Simulation summary

We ran r2SCAN-D4/SMD//B3LYP-D4 on the aqueous cleavage of the Si-O bond of Si(OH)2-O in the ring Si(OH)2O(Si(OH)2O)3 (a cluster model of SiO2) by HF2⁻ (3 further explicit waters, etchant at 1 mol/L, associative path) (remark: this method missed its lab check) and found that its G_rel of the reactant complex (RC) at 25 °C, with the infinitely separated reactants set to zero is -34.3 kJ mol⁻¹, its Gibbs free energy of the first transition state (Si-F bond formation and H transfer) relative to the separated reactants at 25 °C is 13.5 kJ mol⁻¹, its Gibbs free energy of the first intermediate (adduct) relative to the separated reactants at 25 °C is -12.9 kJ mol⁻¹, its ΔG‡(TS2, H transfer) measured from the separated reactants at 25 °C is 1.6 kJ mol⁻¹, its Gibbs free energy of the second intermediate (adduct) relative to the separated reactants at 25 °C is -3.8 kJ mol⁻¹ and its G(INT3, adduct) − G(separated reactants) at 25 °C is 1.9 kJ mol⁻¹. When Ge at the Al position (Ge_{Al}) in sapphire (Al2O3) (charge -2, spin 1/2, about C3 symmetry, nucleus: O with 3 Al at 1.78 to 1.86 Å, 2.73 Å from the atom with the most spin, mean of 3 alike) is calculated with DD-PBE0 on HSE06 geometries (remark: this charge is never the stable one), the a_iso(¹⁷O) is -34.7 MHz, the ¹⁷O anisotropic hfi parameter (A∥ − a)/2 is -4.64 MHz, the CQ(¹⁷O) is 3.39 MHz and the site spin magnetisation (Voronoi-cell integration) is 0.042 electrons. We ran LC-ωPBE-D3(BJ)/SMD//B3LYP-D4 on Si–N bond cleavage by aqueous HF2⁻ in the silicon nitride cluster model Si(NHSiH3)3-NH2 (3 additional explicit water molecules, 1 M etchant, associative mechanism) (remark: this method missed its lab check; the change with temperature is unreliable; ωB97M-V's Si-N barriers are far below those from measured etch rates) and found that its decadic logarithm of the Eyring–Polanyi rate per bond in s⁻¹ at 80 °C with etchant at 1 mol dm⁻³ is 5.2. When Al at the C position (Al_{C}) in 4H-SiC (substitutional site 2b, coordination number 4 with Si ligands, mean bond length at the site 1.88 Å) is calculated with r²SCAN (remark: this charge state isn't settled), the distance between Al and its nearest neighbor C in the +5 charge state is 1.98 angstrom, the aluminum displacement from the lattice site in the +5 charge state is 1.59 angstrom, the distance between Al and its nearest neighbor C in the +4 charge state is 2.01 angstrom, the aluminum displacement from the lattice site in the +4 charge state is 1.53 angstrom, the distance between Al and its nearest neighbor C in the +3 charge state is 2.06 angstrom and the aluminum displacement from the lattice site in the +3 charge state is 1.44 angstrom. When aqueous-phase Si–C scission by F⁻ in the SiF3-CH2SiH3 cluster model of SiC or SiCO (3 additional explicit water molecules, 1 M etchant, associative mechanism) is calculated with DLPNO-CCSD(T)/CBS//B3LYP-D4 plus ωB97M-V/SMD solvation (remark: this method missed its lab check; no saddle was found, so a constrained structure stands in for it; in ωB97M-V/SMD it lies below a neighboring minimum, so is no barrier from that side), the G_rel of the 1st TS (forming Si–F bond, 25 °C, zero at separated reactants) is 33.5 kJ mol⁻¹. We ran scalar-relativistic LDA on a pair of neutral He and Sb atoms in vacuum (lowest-lying state found, measured from the free-atom dissociation limit) (remark: not checked against measurements) and found that its E_int at R = 0.35 Å is 613.5 eV, its E_int at R = 0.4 Å is 435.4 eV, its E_int at R = 0.45 Å is 318.4 eV, its E_int at R = 0.5 Å is 239.3 eV, its E_int at R = 0.6 Å is 143.7 eV and its E_int at R = 0.7 Å is 89.78 eV. When the aqueous cleavage of the B-N bond of B(OH)2-NHSiH3 (a cluster model of SiBN) by OH⁻ (3 further explicit waters, etchant at 1 mol/L, associative path) is calculated with ωB97M-V/SMD//B3LYP-D4 (remark: this method missed its lab check; the change with temperature is unreliable), the Δ‡G at 80 °C (greatest increase from the reactants or any preceding local minimum) is 68.6 kJ mol⁻¹ and the decadic logarithm of the Eyring–Polanyi rate per bond in s⁻¹ at 80 °C with etchant at 1 mol dm⁻³ is 2.7. When the aqueous equilibrium [Zn(H2O)6]²⁺ + CH3S⁻ ⇌ [Zn(CH3S)(H2O)4]⁺ + 2 H2O (ligand, in any protonation state: methanethiolate) is calculated with ωB97M-V/SMD//B3LYP-D4 with 12 explicit outer waters (remark: this method missed its lab check; the method's mean absolute error on like measurements is 1.8 log units; a structure keeps a stray imaginary mode), the log K for binding at 25 °C is 6.9 and the standard reaction Gibbs energy at 25 °C is -39.3 kJ mol⁻¹. When brookite-phase TiO2 with 2 bismuth substituted for titanium and 1 oxygen vacancy for every 8 formula units (most stable of the configurations tested, unstressed) is calculated with HSE06 on r2SCAN+rVV10 geometries (remark: the same calculation in r2SCAN+rVV10 missed its lab check; the brookite cell is partly reconstructed; these methods wrongly put other TiO2 phases below rutile; the brookite cell's phonons weren't tested), the total-energy difference (this phase minus rutile) is -84.3 meV per formula unit. We ran r²SCAN on an O atom (bonded to 2 Ga and 1 Zn at 1.84 to 2.06 Å) in a-InGaZnO (In:Ga:Zn = 1:2:1) (no defects, quench #2) (remark: such values missed their lab check; a learned potential made the glass) and found that its ¹⁷O quadrupole coupling constant (C_Q) is 4.38 MHz and its asymmetry ηQ of the quadrupole coupling tensor is 0.37. When the splitting of surface-bound (CH3)3CNH2 into surface-bound CH3C(CH3)CH3 and NH2 on the nitrogen-terminated (10-11) face of the epsilon phase of TaN is calculated with RPBE//rev-vdW-DF2 (remark: not checked against measurements), the reaction energy for separately adsorbed reactants and products is -0.53 eV. We ran transition-state theory on rev-vdW-DF2//r2SCAN+rVV10 on the reaction SiCl2(g) + Cl* → SiCl3* (insertion in a surface bond) at a surface Si atom on Cl-terminated Si(111) (A = 1.15 nm² per surface cell) (remark: not checked against measurements) and found that its log rate (base 10, s⁻¹ per free site) with the gas at 1 Torr as the initial state, at 400 °C is -5.1, its log rate (base 10, s⁻¹ per free site) with the gas at 1 Torr as the initial state, at 600 °C is -3.7, its log rate (base 10, s⁻¹ per free site) with the gas at 1 Torr as the initial state, at 800 °C is -2.8, its log rate (base 10, s⁻¹ per free site) with the gas at 1 Torr as the initial state, at 1000 °C is -2.1, its lg(k/s⁻¹), adsorbed state → TS, at 400 °C is 3.8 and its lg(k/s⁻¹), adsorbed state → TS, at 600 °C is 5.4. We ran rev-vdW-DF2 on C6H6 adsorbed on Si-terminated C54-TiSi2(111) and found that its zero-point energy change on adsorption (ΔZPE) is 0.02 eV, its net atoms-in-molecules (AIM) charge of the adsorbate is 0.02 e, its work function change upon adsorption at one adsorbate per 1.36 nm² is -0.26 eV and its highest harmonic wavenumber of the adsorbate is 3098 1/cm. When Al(NMe2)3 adsorbed on bare W(110) (adsorbed as the whole molecule, 0.88 per square nanometre) is calculated with vdW-DF2 (remark: the same calculation in r2SCAN+rVV10 missed its lab check; counts from the monomer, though the vapour can be largely dimers), the binding energy to the surface (negative if bound) is -1.95 eV. When N on O's site next to interstitial H in alpha-quartz SiO2 in P3221 (in its lowest form at each charge) is calculated with DD-r2SCAN (remark: not checked against measurements), the lowest principal value of the force dipole tensor at defect charge q = 0 (positive when it dilates the crystal) is -0.5 eV, the P2 (q = 0), elastic dipole tensor eigenvalue with P1 ≤ P2 ≤ P3 (positive for expansion) is 0.3 eV and the largest principal value of the elastic dipole tensor in charge state 0 (positive for lattice expansion) is 3.6 eV. When hexagonal Ru in P63/mmc ((0001)[1-100] shear superimposed on a constant hydrostatic tensile stress of 2 GPa, other stress components relaxed, stress and strain relative to the hydrostatic state) is calculated with r²SCAN, the bond length d of the most stretched Ru–Ru pair at a shear strain of 14% is 2.947 angstrom and the bond length d of the most stretched Ru–Ru pair at a shear strain of 17.5% is 3.128 angstrom. When a pair of neutral P and Re atoms in vacuum (lowest-lying state found, measured from the free-atom dissociation limit) is calculated with scalar-relativistic LDA (remark: not checked against measurements; lacks spin-orbit coupling, which matters here), the E_int at R = 1.5 Å is 6.550 eV, the E_int at R = 1.6 Å is 1.259 eV, the E_int at R = 1.8 Å is -3.923 eV and the E_int at R = 2 Å is -5.224 eV. We ran rev-vdW-DF2 with HSE06 band edges on As at the Zn position (As_{Zn}) in orthorhombic ordered Mg0.5Zn0.5O in Pmc21 (chemically ordered alloy, elemental reservoirs (Δμi = 0 for all species)) (remark: not checked against measurements) and found that its formation energy ΔEf with the Fermi level at the center of the bandgap is 1.93 eV and its thermodynamically stable charge state at EF = E_VBM + Eg/2 is 1 e. We ran transition-state theory on HSE06-D3(BJ)//r2SCAN+rVV10 on the reaction CH(CH3)2* → H* + C3H6(g) (β-hydride elimination; the group's β H atom goes to a surface Ge atom that is two bonds from its site) at the two atoms of one dimer (Ge-CH(CH3)2 and Ge-H) on otherwise clean Si(001)-2×1, with its top layer of Ge (in-plane supercell area of 2.36 nm²) (remark: not checked against measurements; a spin crossing wasn't calculated; a state with two lone dangling bonds may have a lower, spin-polarized form; the products lie above the transition state) and found that its log10 of the barrier-crossing rate constant (k in s⁻¹) at 400 °C is -0.2, its log10 of the barrier-crossing rate constant (k in s⁻¹) at 600 °C is 2.9, its log10 of the barrier-crossing rate constant (k in s⁻¹) at 800 °C is 4.9 and its log10 of the barrier-crossing rate constant (k in s⁻¹) at 1000 °C is 6.2. When wurtzite Al0.83Sc0.17N with Lu on 2.08% of the cation sites (stress-free, one quasi-random Al39Sc8LuN48 cell, uniform polarization reversal through the layered hexagonal structure) is calculated with r2SCAN+rVV10, the mean distance moved by the anions relative to the cations is 1.136 angstrom and the effective charge of an anion over its travel is -2.98 e. When one molybdenum atom on an unsupported, defect-free monolayer of 1T-HfSe2 is calculated with rev-vdW-DF2 on r2SCAN+rVV10 geometries (remark: the same calculation in r2SCAN+rVV10 missed its lab check; may not be converged), the −ΔE_ads at the most stable site, relative to the free atom is 3.89 eV and the ETS (through-sheet penetration, free atom = 0) is -2.18 eV. We ran r2SCAN+rVV10 on La/Sb co-substituted anatase TiO2 with 1 La and 1 Sb on the Ti sublattice per 8 f.u. (minimum-energy configuration among those examined, symmetry P1, at zero applied stress) (remark: not checked against measurements) and found that its fraction of O character at the top of the valence band is 0.91, its fraction of Ti character at the top of the valence band is 0.08 and its titanium character of the conduction-band-edge states is 0.97. We ran GGA-PBEsol on halite-type Ga0.75Sc0.25N with aluminum replacing 33.3% of the host cations (stress-free, Ga20Al16Sc12N48 SQS supercell, one configuration) (remark: the same calculation in r2SCAN+rVV10 missed its lab check) and found that its energy referenced to the wurtzite polymorph is 297.2 meV per formula unit. We ran LAK ΔSCF on r2SCAN geometries on a Zn atom (neighbours O at 1.94, 2.01, 2.06 and 2.13 Å; H at 1.91 Å; nearest metal Zn at 2.99 Å; 1.91 Å from the defect) at interstitial H (charge -1; as H on metal; nearest metals Zn at 1.9 Å, In at 1.9 Å, In at 2.1 Å, In at 3.2 Å and In at 3.3 Å) in a-InGaZnO (In:Ga:Zn = 2:2:1) (remark: not checked against measurements; a learned potential made the glass; usually not the lowest form at this charge; without the cell's charged background, about 0.2 eV higher per unit of positive charge) and found that its ΔEB(Zn 2p) with respect to the pristine-film Zn average is -0.37 eV.